Computed values

Compound  Case  Method  Remark  Result
α-cristobalite SiO2(101) with 4.9 single silanols per nm²  N atom (in C6H15HfN2; bonded to 2 C and Hf; accepting an H bond from O) of the adsorbed product of the step O-Hf(NEtMe)3* → O-Hf(NEtMe)(NMeCHMe)* + HNEtMe (earlier: Hf(NEtMe)4 binds at O-H and loses NEtMe as HNEtMe), coverage 0.61 per nm²  HSE06 ΔSCF on r²SCAN+rVV10 geometries  its lab check passed, but had no case like this; the product may have lower forms  binding energy E_b of the nitrogen 1s level with respect to the vacuum level of the surface without adsorbates (calibrated to one measured line) 403.23 eV
(0001) surface of β-Si3N4 with NH2 and NH coverages of 6.0 and 6.0 nm⁻²  surface N atom (bonded to Si, and to Mo of the adsorbate; accepting an H bond from N; level with the adsorbate-free surface's top heavy atom) beside the adsorbed product of the step N-MoF5* + N2H4 → N-MoF4(NHNH2)* + HF (earlier: MoF6 binds at N-H and loses F as HF), coverage 0.67 per nm²  r²SCAN ΔSCF on r²SCAN+rVV10 geometries  its lab check passed, but had no case like this; the product may have lower forms  binding energy E_b of the nitrogen 1s level with respect to the vacuum level of the surface without adsorbates (calibrated to one measured line) 400.67 eV; N 1s binding energy shift relative to the substrate peak 0.25 eV; initial-state contribution to the substrate-referenced nitrogen 1s binding-energy shift 0.71 eV; final-state contribution to the N 1s core-level shift relative to the substrate peak -0.46 eV
Ru(0001)-(2×2) with 0.25 ML of O in hcp sites  N atom (bonded to 2 C and Si) of intact adsorbed SiH3(NiPr2), coverage 0.99 per nm²  r²SCAN ΔSCF on r²SCAN+rVV10 geometries  its lab check passed, but had no case like this; at best metastable, as a reacted form is lower; the hole is probably overscreened in this small cell  N 1s core-level binding energy relative to E_F (calibrated against one experimental peak) 398.01 eV
bare AlN(10-10)  surface N atom (bonded to 3 Al, and to In of the adsorbate; level with the adsorbate-free surface's top heavy atom; one of 2 alike) beside intact adsorbed InMe3, coverage 1.08 per nm²  r²SCAN ΔSCF on r²SCAN+rVV10 geometries  its lab check passed, but had no case like this; partly dissociated, with a bond stretched by over 18%; at best metastable, as a reacted form is lower  binding energy E_b of the nitrogen 1s level with respect to the vacuum level of the surface without adsorbates (calibrated to one measured line) 401.19 eV; N 1s binding energy shift relative to the substrate peak 0.08 eV; initial-state contribution to the substrate-referenced nitrogen 1s binding-energy shift 0.31 eV; final-state contribution to the N 1s core-level shift relative to the substrate peak -0.23 eV
hydroxylated monoclinic HfO2(-111), with 2.3 terminal OH and 2.3 bridging OH per nm²  N atom (in C12H30HfN3; bonded to 2 C and Hf) of the adsorbed product of the step O-H* + Hf(NEt2)4 → O-Hf(NEt2)3* + HNEt2, coverage 0.76 per nm²  HSE06 ΔSCF on r²SCAN+rVV10 geometries  its lab check passed, but had no case like this; the product may have lower forms  binding energy E_b of the nitrogen 1s level with respect to the vacuum level of the surface without adsorbates (calibrated to one measured line) 402.44 eV
bare, unpassivated (100) TiN  N atom (bonded to N, and to Ti of the surface) of intact adsorbed N2, coverage 0.86 per nm²  RPBE ΔSCF on r²SCAN+rVV10 geometries  its lab check passed, but had no case like this  N 1s core-level binding energy relative to E_F (calibrated against one experimental peak) 399.98 eV; N 1s binding energy shift relative to the substrate peak 2.76 eV
bare Mo(110) surface  N atom (in N2; bonded to N, and to 3 Mo of the surface; one of 2 alike) of reacted N2O (split into N2 (on Mo) and O (on Mo)), coverage 0.89 per nm²  RPBE ΔSCF on r²SCAN+rVV10 geometries  other products may be lower  N 1s core-level binding energy relative to E_F (calibrated against one experimental peak) 398.34 eV
orthorhombic Hf0.5Zr0.5O2 slab between the (111) surfaces of two TiN electrodes, with a further 5.6 O atoms per square nanometre  N atom (bonded to 4 Ti at 1.85 to 2.43 Å; 2.2 Å from the defect's centre; 0.4 Å into the electrode from the electrode's outer plane that the polarization points towards) at interstitial O (2.6 Å into the electrode from the electrode's outer plane that the polarization points towards) in a stack  LAK ΔSCF on r²SCAN geometries  atoms' shifts narrowly missed their lab check; one small model of the interface; the oxide has a head-to-head domain wall  N 1s core-level binding energy referenced to E_F and calibrated against one experimental peak 396.08 eV; N 1s core-level shift (CLS) referenced to the mean binding energy within the electrode in the absence of the defect -0.82 eV
NH2/H-terminated Si(100)-(2×1) (one of each per dimer, all NH2 on the same side of the dimer row)  surface N atom (bonded to 3 H and Si; donating an H bond to Cl, donating an H bond to N; level with the adsorbate-free surface's top heavy atom) beside reacted HCl (split into Cl (with no bond to the surface) and H (on N)), coverage 0.85 per nm²  HSE06 ΔSCF on r²SCAN+rVV10 geometries  other products may be lower  binding energy E_b of the nitrogen 1s level with respect to the vacuum level of the surface without adsorbates (calibrated to one measured line) 404.82 eV